DFT results

formula, case, method, result
"β-Si₃N₄(0001) (NH₂: 6.0/nm², NH: 6.0/nm²)", "reaction N-H* + B(OMe)3 → N-B(OMe)2* + MeOH (first ligand exchange), lateral cell size 1.50 nm²", r²SCAN+rVV10, TS bond length of the new H-O bond 1.24 Å; TS bond length of the new B-N bond 1.50 Å; saddle-point distance R(N···H) of the bond broken in the reaction 1.31 Å; saddle-point distance R(B···O) of the bond broken in the reaction 1.60 Å; lower limit on ν_i of the TS imaginary mode 890 cm^-1
hydroxylated α-cristobalite SiO₂(101) with 4.9 single silanols per nm², "reaction O-H* + VO(OiPr)3 → O-V(OH)(OiPr)3* (addition across a double bond), lateral cell area of 1.63 nm²", r²SCAN+rVV10, d(H–O) at the TS (bond formed) 1.14 Å; d(V–O) at the TS (bond formed) 2.31 Å; transition-state interatomic distance of the O–H bond broken in the reaction 1.28 Å; minimum possible magnitude of the imaginary frequency at the saddle point 797 cm^-1